- low-density a-InGaZnO4 (ρ = 5.24 g/cm³), O atom (bonded to 1 In and 2 Ga; 3.28 Å from the defect) at an O vacancy holding one H (charge +1; as H on metal; the missing O was bonded to 1 In, 1 Ga and 1 Zn; nearest metals In at 2.1 Å, Zn at 2.4 Å, Ga at 3.3 Å, In at 3.5 Å and Zn at 3.7 Å): HSE06 on r2SCAN geometries (remark: such values missed their lab check; a learned potential made the glass; includes a lasting rearrangement of the glass) C_Q(¹⁷O) 6.30 MHz